compound	space group	case	method	remark	surface energy [J/m2]
monoclinic NiSi2Y2(001)	C2/m	film thickness 8.8 Å	LDA	doubtful: it includes the strain energy of another functional's geometry	1.54
trigonal C2Ga2MoTa3(11-20)	P3m1	film thickness 6.2 Å	PET-MAD-S 1.6 (machine-learned potential)	-	2.66
monoclinic Ni7Pd5(100)	C2/m	film thickness 5.8 Å	MACE-MPA-0 (machine-learned potential)	-	1.74
trigonal GaHRbSb(11-20)	P3m1	film thickness 4.4 Å	N12	doubtful: it includes the strain energy of another functional's geometry	0.27
tetragonal TiZn3Zr2(101)	P4/mmm	film thickness 6.1 Å	HISS	doubtful: it includes the strain energy of another functional's geometry	2.17
tetragonal AgAl2CuTe4(100)	I-42m	film thickness 6.1 Å	r2SCAN	-	0.74
tetragonal AsCaLi(001)	P4/nmm	film thickness 13.7 Å	HSE06	-	0.58
Cd3SnSe4	I-42m	(100) surface, 12.5 Å film	N12	doubtful: it includes the strain energy of another functional's geometry	0.44
PdAu4In	C2/m	(100) surface, 4.3 Å film	PET-MAD-S 1.6 (machine-learned potential)	-	1.09
orthorhombic ScSnZn(010)	Pnma	film thickness 8.6 Å	r2SCAN	-	1.09
hexagonal CaCuSn(10-10)	P-62m	film thickness 6.4 Å	vdW-DF3-opt2	doubtful: it includes the strain energy of another functional's geometry	1.02
orthorhombic Pb5Se3Te2(010)	Immm	film thickness 9.4 Å	r²SCAN+rVV10+SOC	doubtful: it includes the strain energy of another functional's geometry	0.35